Calculations on 3R-MoSSe (R3m, rhombohedral) with PBE+D3(BJ) yield a formation energy from the elements of -0.8 eV per atom.

Calculations on In3PAs2 (Pmm2) with AM05 (remark: doubtful: it includes the strain energy of another functional's geometry) yield a formation energy from the elements of -0.2 eV per atom.

Calculations on CaAlAs (P3m1, trigonal) with PBEsol yield a formation energy from the elements of -0.6 eV per atom.

With optB88-vdW, we obtain for YSc3InN5 (Imm2, orthorhombic) (remark: doubtful: it includes the strain energy of another functional's geometry) a formation energy from the elements of -1.6 eV per atom.